DFT results

[r2SCAN+U] CrSnMoO6 [P42nm]: Cr-projected spin moment magnitude from a calculation with spin-orbit coupling = 2.43 Bohr magnetons, Mo-projected spin moment magnitude from a calculation with spin-orbit coupling = 0.63 Bohr magnetons, total spin moment (SOC included) = 4.00 μB per formula unit
[r2SCAN+U] Rb4CuHg3F12 [I4/mmm]: Cu-projected spin moment magnitude from a calculation with spin-orbit coupling = 0.79 Bohr magnetons, total spin moment (SOC included) = 1.00 μB per formula unit
[DFT (r2SCAN)] TlNp2F8 [C2/m]: Np-projected spin moment magnitude from a calculation with spin-orbit coupling = 2.93 Bohr magnetons, total spin moment (SOC included) = 6.74 μB per formula unit
[r2SCAN+U] NiOsF6 [R-3]: Ni-projected spin moment magnitude from a calculation with spin-orbit coupling = 1.73 Bohr magnetons, Os-projected spin moment magnitude from a calculation with spin-orbit coupling = 0.94 Bohr magnetons
[r2SCAN+rVV10] PuSeI [Pmmn]: Pu-projected spin moment magnitude from a calculation with spin-orbit coupling = 4.64 Bohr magnetons
[DFT (r2SCAN)] Mn2Ni9Ir [P4/mmm]: Mn-projected spin moment magnitude from a calculation with spin-orbit coupling = 3.62 Bohr magnetons, Ni-projected spin moment magnitude from a calculation with spin-orbit coupling = 0.84 Bohr magnetons, Ir-projected spin moment magnitude from a calculation with spin-orbit coupling = 0.92 Bohr magnetons, total spin moment (SOC included) = 15.21 μB per formula unit
[DFT (r2SCAN)] Mn2NiPtSb2 [R3m]: Mn-projected spin moment magnitude from a calculation with spin-orbit coupling = 3.97 Bohr magnetons, Ni-projected spin moment magnitude from a calculation with spin-orbit coupling = 0.21 Bohr magnetons, total spin moment (SOC included) = 8.23 μB per formula unit
[DFT (r2SCAN)] Ca3EuN2I2 [Pm]: Eu-projected spin moment magnitude from a calculation with spin-orbit coupling = 6.64 Bohr magnetons, total spin moment (SOC included) = 6.98 μB per formula unit
[DFT (r2SCAN)] Ag3Sb4F24 [I-43d]: Ag-projected spin moment magnitude from a calculation with spin-orbit coupling = 0.25 Bohr magnetons, total spin moment (SOC included) = 0.96 μB per formula unit
[DFT (r2SCAN)] Nb2VSb [Ama2]: V-projected spin moment magnitude from a calculation with spin-orbit coupling = 0.13 Bohr magnetons
[r2SCAN+U+rVV10] Tl3VCl7 [Cm]: V-projected spin moment magnitude from a calculation with spin-orbit coupling = 1.08 Bohr magnetons, total spin moment (SOC included) = 1.00 μB per formula unit
[DFT (r2SCAN)] Ba2RuIr3O12 [Cm]: Ru-projected spin moment magnitude from a calculation with spin-orbit coupling = 1.20 Bohr magnetons
[r2SCAN+U] Tl3MnV2F9 [P-3m1]: Mn-projected spin moment magnitude from a calculation with spin-orbit coupling = 4.27 Bohr magnetons, V-projected spin moment magnitude from a calculation with spin-orbit coupling = 2.28 Bohr magnetons, total spin moment (SOC included) = 5.00 μB per formula unit
[r2SCAN+U+rVV10] SrPb2MnCl8 [P2/m]: Mn-projected spin moment magnitude from a calculation with spin-orbit coupling = 4.51 Bohr magnetons
[r2SCAN+rVV10] ytterbium trichloride (YbCl3) [P42/mnm]: Yb-projected spin moment magnitude from a calculation with spin-orbit coupling = 0.80 Bohr magnetons
[DFT (r2SCAN)] TlPdF6 [P-1]: Pd-projected spin moment magnitude from a calculation with spin-orbit coupling = 0.60 Bohr magnetons